DFT results

Within PET-OMat-S (machine-learned potential), AgKCl<sub>3</sub> (R-3c) (+1.6% biaxial strain in the (0001) plane, other dimensions held) is found to have an energy relative to the unstrained cell of 3.000 meV/atom and a mean in-plane stress, positive in tension of 1.085 GPa. tetragonal CuSrO<sub>2</sub> (+1.5% uniaxial strain along [001]) was studied in CHGNet 0.3.0 (machine-learned potential), where its energy relative to the unstrained cell equals 1.135 meV/atom and its uniaxial stress, positive in tension equals 1.816 GPa. Within PET-OMat-S (machine-learned potential), Bi<sub>4</sub>Sn<sub>4</sub>RbCs<sub>3</sub> (Cm) (-1.5% uniaxial strain along [001]) is found to have an energy relative to the unstrained cell of 0.550 meV/atom and a uniaxial stress, positive in tension of -0.206 GPa. BaSb<sub>3</sub> (P2<sub>1</sub>/c) (-1.2% biaxial strain in the (001) plane) was studied in DFT-PBEsol, where its energy relative to the unstrained cell equals 1.415 meV/atom and its mean in-plane stress, positive in tension equals -0.537 GPa. Within PET-OMat-S (machine-learned potential), PtAgKF<sub>6</sub> (P312) (+2% biaxial strain in the (0001) plane) is found to have an energy relative to the unstrained cell of 2.233 meV/atom and a mean in-plane stress, positive in tension of 1.035 GPa. Within DFT-PBEsol, Al<sub>4</sub>CuRu (P4/mmm) (+2.25% biaxial strain in the (001) plane) (remark: doubtful) is found to have an energy relative to the unstrained cell of 8.036 meV/atom. Within EAM (force field), NiPtCo<sub>6</sub> (C2/m) (-2.4% uniaxial strain along [100]) is found to have an energy relative to the unstrained cell of 2.367 meV/atom and a uniaxial stress, positive in tension of -2.617 GPa. Pb<sub>2</sub>Fe<sub>2</sub>Ca<sub>2</sub>C (C2/m) (-3% biaxial strain in the (001) plane) was studied in PET-OMAD-S (machine-learned potential), where its energy relative to the unstrained cell equals 6.680 meV/atom and its mean in-plane stress, positive in tension equals -1.296 GPa. Within r2SCAN-L, inverse perovskite SnCa<sub>3</sub>O (-1.5% uniaxial strain along [111]) is found to have an energy relative to the unstrained cell of 2.318 meV/atom and a uniaxial stress, positive in tension of -1.969 GPa. Within DFT-PBEsol, NbBiO<sub>4</sub> (C2/c) (+1.5% biaxial strain in the (010) plane, other dimensions held) is found to have an energy relative to the unstrained cell of 6.175 meV/atom and a mean in-plane stress, positive in tension of 5.156 GPa. Within DFT-r2SCAN, A15 AlMo<sub>3</sub> (+2.25% biaxial strain in the (111) plane, other dimensions held) is found to have an energy relative to the unstrained cell of 24.00 meV/atom and a mean in-plane stress, positive in tension of 10.99 GPa. Within DFT-r2SCAN, NiV<sub>2</sub>TiSi<sub>2</sub> (R-3m) (-4.5% biaxial strain in the (0001) plane, other dimensions held) is found to have an energy relative to the unstrained cell of 61.19 meV/atom and a mean in-plane stress, positive in tension of -15.16 GPa. Within PET-OMat-S (machine-learned potential), Pd6CuAuIn2 (P-1) (+0.8% biaxial strain in the (001) plane) is found to have an energy relative to the unstrained cell of 1.437 meV/atom and a mean in-plane stress, positive in tension of 1.742 GPa. Within DFT-r2SCAN, tetragonal U4Ir4TlIn (P4/m, #83) (ε_biax = +2.25% in the (001) plane) (remark: doubtful) is found to have an energy relative to the unstrained cell of 10.41 meV/atom and a mean in-plane stress, positive in tension of 3.461 GPa. Within SevenNet-l3i5 (machine-learned potential), Zn4InPbSi2As8 (Amm2) (+1% uniaxial strain along [010]) is found to have an energy relative to the unstrained cell of 0.435 meV/atom and a uniaxial stress, positive in tension of 0.568 GPa. hcp Co (P63/mmc) (-2.4% uniaxial strain along [1-100], other dimensions held) was studied in MACE-MPA-0 (machine-learned potential), where its energy relative to the unstrained cell equals 7.078 meV/atom and its uniaxial stress, positive in tension equals -9.100 GPa. Within DFT-PBEsol, CdMgZn3O5 (P1) (+2.4% uniaxial strain along [010]) is found to have an energy relative to the unstrained cell of 2.177 meV/atom and a uniaxial stress, positive in tension of 2.437 GPa. Within DFT-PBEsol, TlBa<sub>2</sub>PCl<sub>2</sub> (P-6m2) (-1.5% uniaxial strain along [1-100]) is found to have an energy relative to the unstrained cell of 0.786 meV/atom and a uniaxial stress, positive in tension of -0.438 GPa. In<sub>5</sub>CN<sub>4</sub> (I4/m) (+0.75% biaxial strain in the (110) plane) was studied in GFN1-xTB (tight binding), where its energy relative to the unstrained cell equals 1.277 meV/atom and its mean in-plane stress, positive in tension equals 1.805 GPa. Within DFT-r2SCAN, Ga<sub>4</sub>Al<sub>2</sub>As<sub>3</sub>Bi<sub>3</sub> (P3m1) (+3.6% shear strain between [11-20] and [0001]) is found to have an energy relative to the unstrained cell of 3.093 meV/atom and a shear stress of 1.017 GPa. Within MACE-MPA-0 (machine-learned potential), AlGa<sub>3</sub>Ta<sub>4</sub> (Pmm2) (+1.5% uniaxial strain along [001]) is found to have an energy relative to the unstrained cell of 1.887 meV/atom and a uniaxial stress, positive in tension of 2.388 GPa. TiMoTaO6 (P-31c) (+3% uniaxial strain along [11-20]) was studied in SevenNet-0 (machine-learned potential), where its energy relative to the unstrained cell equals 5.770 meV/atom and its uniaxial stress, positive in tension equals 5.315 GPa. CuCoFe<sub>2</sub>B<sub>4</sub> (Imm2) (-2.4% uniaxial strain along [100]) was studied in MACE-MPA-0 (machine-learned potential), where its energy relative to the unstrained cell equals 3.037 meV/atom and its uniaxial stress, positive in tension equals -5.182 GPa. Within MACE-MPA-0 (machine-learned potential), Heusler AlCu<sub>2</sub>Ti (-2.4% biaxial strain in the (111) plane) is found to have an energy relative to the unstrained cell of 17.06 meV/atom and a mean in-plane stress, positive in tension of -8.603 GPa. Within MACE-MPA-0 (machine-learned potential), LaScO2Se (Cmcm) (+3.6% uniaxial strain along [100], other dimensions held) is found to have an energy relative to the unstrained cell of 12.08 meV/atom and a uniaxial stress, positive in tension of 5.777 GPa. Within DFT-r2SCAN, Al<sub>4</sub>Ni<sub>3</sub>Ru<sub>2</sub>W (P4mm) (+3% uniaxial strain along [110], other dimensions held) (remark: doubtful) is found to have an energy relative to the unstrained cell of 11.46 meV/atom. stannite HgCu<sub>2</sub>GeS<sub>4</sub> (I-42m) (-3% biaxial strain in the (110) plane) was studied in DFT-r2SCAN, where its energy relative to the unstrained cell equals 15.51 meV/atom and its mean in-plane stress, positive in tension equals -4.234 GPa. Within DFT-PBEsol, Zn<sub>6</sub>S<sub>3</sub>Se<sub>2</sub>Te (R3m) (+3% shear strain between [0001] and [1-100]) is found to have an energy relative to the unstrained cell of 1.521 meV/atom and a shear stress of 0.745 GPa. SrNiRuGe2 (I-4m2) (+1.6% biaxial strain in the (100) plane) was studied in PET-OMat-S (machine-learned potential), where its energy relative to the unstrained cell equals 3.781 meV/atom and its mean in-plane stress, positive in tension equals 1.929 GPa. TiBr<sub>2</sub>Cl (Amm2) (-1% biaxial strain in the (100) plane) was studied in r2SCAN+D3(BJ), where its energy relative to the unstrained cell equals 0.923 meV/atom and its mean in-plane stress, positive in tension equals -0.342 GPa. Within PET-OMat-S (machine-learned potential), NbCrN (P4/nmm) (+1.6% biaxial strain in the (100) plane, other dimensions held) is found to have an energy relative to the unstrained cell of 9.816 meV/atom and a mean in-plane stress, positive in tension of 8.239 GPa. Within MACE-MPA-0 (machine-learned potential), PbSnMgTe3 (Imm2) (+1% biaxial strain in the (100) plane) is found to have an energy relative to the unstrained cell of 1.394 meV/atom and a mean in-plane stress, positive in tension of 0.692 GPa.